First-principles data

crystal; symmetry; system; functional; remark; result
Ta2Zr2VN5; P-6m2; on the lattice of Ta2Nb2VN5; DFT-HSE06; -; calculated band gap 0.00 eV
Lu4CS3; I4/mmm; -; DFT-r2SCAN; -; phonon-limited resistivity at 300 K 23.6 μΩ cm
Ti₂Ta₂Ru; I4/mmm, #139; -; DFT-PBEsol; -; "density of states within about 0.2 eV of the Fermi level 1.171 states/eV per atom; shear modulus (Hill average) 54.87 GPa; Young's modulus (Hill average) 150.1 GPa; elastic constant C11 251.5 GPa; elastic constant C12 175.1 GPa; elastic constant C13 155.8 GPa"
CdZn₄SeTe₄; R3m, #160; +2.4% isotropic strain within the (101̄0) plane; DFT-HSE06; -; "lattice constant a 4.306 Å; lattice constant c 54.68 Å; density 5.357 g/cm³; mean distance to the nearest neighbour 2.640 Å; shortest distance from Se to its first shell of neighbours 2.504 Å; longest distance from Se to its first shell of neighbours 2.638 Å"
FeB-type zirconium monogermanide; -; -; DFT-PBEsol; without LO-TO splitting; top optical phonon 264 cm-1
MgPbSn₂Te₄; P2/m, #10; +4.5% isotropic strain within the (001) plane; DFT-r2SCAN; -; "lattice constant a 8.066 Å; lattice constant b 4.681 Å; lattice constant c 7.507 Å; density 6.142 g/cm³; mean distance to the nearest neighbour 3.163 Å; shortest distance from Pb to its first shell of neighbours 3.232 Å"
CdAlPSe; R3m; -; GAM; -; volume 24.9 Å³/atom
CuNiCo₄; F4̄3m, #216; -; r2SCAN+rVV10; -; energy of formation 0.24 eV/atom
platinum digermanide; Pnnm, #58; +2% isotropic strain within the (001) plane; DFT-PBEsol; doubtful; energy relative to the unstrained cell 11.87 meV/atom
ScAlN₂; R3̄m, #166; at p = 12 GPa; PBEsol on HSE06 bands + SOC; -; "electron mobility at 300 K (in the basal plane) 651.4 cm²/(V s); hole mobility at 300 K (mean over directions) 427.2 cm²/(V s); hole mobility at 300 K (in the basal plane) 249.8 cm²/(V s); hole mobility at 300 K (along c) 782.1 cm²/(V s)"
Cu₂Bi₂O₂SSe; P4mm, #99; uniaxially strained by -1.2% along [001]; MACE-MPA-0+D3(BJ) (machine-learned potential); -; volume 16.3 Å³/atom
Ca2Mn4PbGe3; Amm2; on the lattice of Ba2Mn4PbGe3; DFT-r2SCAN; doubtful: it relaxed to a cell whose proportions differ from the given one's by over 8%; lowest optical phonon at the zone centre (negative if imaginary) 48.57 cm⁻¹